First-principles data

crystal & system & method & remark & final-state energy, EFS, with the bare neutral site and HF in the gas phase as the energy zero [eV] \\
\hline
near-interface oxygen vacancy in a-HfO2/a-SiO2, structural model 2 & 1.2 Å into the amorphous SiO2 from interface 1, total charge 0, reaction: Si-Si + HF → Si-F + H-Si & r²SCAN & one path at one site in one model; an end point may not be fully relaxed; may include a change elsewhere in the stack; the products have a lower arrangement; not checked against measurements & -0.81 \\